A neutral Zr vacancy (next to 3 C and 3 N) in HfZr2CN2 in P3m1 (24-atom cell, from the pure elements) was studied in BLYP (remark: doubtful: it includes the strain energy of another functional's geometry), where its formation enthalpy equals 3.75 eV. Within DFT-PBE, a neutral Ga vacancy (V(Ga)) in GaAgBeS3 in P-1 (36-atom simulation cell, with respect to the elemental phases) (remark: doubtful: it includes the strain energy of another functional's geometry) is found to have a formation enthalpy of 2.93 eV. Neutral Li at an interstitial site (Li(i)) in trimagnesium diantimonide in P-3m1 (45-atom supercell, Mg-rich conditions) was studied in r²SCAN+D3(BJ), where its formation enthalpy equals 0.10 eV. Within DFT-PBEsol, a neutral N vacancy (V(N)) (site 1 of 2) in β-trisilicon tetranitride (28-atom supercell, Si-rich conditions) (remark: doubtful: it includes the strain energy of another functional's geometry) is found to have a formation enthalpy of 3.66 eV. A neutral Se vacancy (V(Se)) (site 1 of 2) in Cd6TeS3Se2 in Cm (36-atom simulation cell, with respect to the elemental phases) was studied in DFT-PBE, where its formation enthalpy equals 2.31 eV. A neutral Ga vacancy (site 2 of 2) in Ga3AlN2As2 in Cmm2 (32-atom cell, from the pure elements) was studied in revPBE+D3(BJ) (remark: doubtful: it includes the strain energy of another functional's geometry), where its formation enthalpy equals 1.46 eV. Within MACE-MPA-0 (machine-learned potential), neutral Sn on the Ge site (Sn(Ge)) (site 5 of 6) in SnSi5Ge6 in Cm (36-atom simulation cell, with respect to the elemental phases) is found to have a formation enthalpy of 0.30 eV. Within SevenNet-0 (machine-learned potential), a neutral Zn vacancy in CdZnO2 in Cm (under +3% of biaxial strain in the (10-10) plane (on the ordered crystal's own axes), 36-atom cell, from the pure elements) is found to have a formation enthalpy of 4.65 eV. A neutral Hf vacancy (site 1 of 2) in HfC in P63mc (32-atom cell, C-rich) was studied in DFT-PBEsol (remark: doubtful: it includes the strain energy of another functional's geometry), where its formation enthalpy equals 8.32 eV. A neutral Cd-on-Pd antisite in La2Pd2Cd in P4/mbm (30-atom cell, from the pure elements) was studied in revPBE (remark: doubtful: it includes the strain energy of another functional's geometry), where its formation enthalpy equals 1.77 eV. Within DFT-PBEsol, a neutral Al vacancy (V(Al)) (site 2 of 6) in Al12WNbTa2 in Pmmm (32-atom simulation cell, with respect to the elemental phases) is found to have a formation enthalpy of 1.62 eV. A neutral O vacancy (V(O)) (next to 1 Ge) in Hf2GeSiO8 in I-4 (24-atom simulation cell, with respect to the elemental phases) was studied in SevenNet-l3i5 (machine-learned potential), where its formation enthalpy equals 3.82 eV.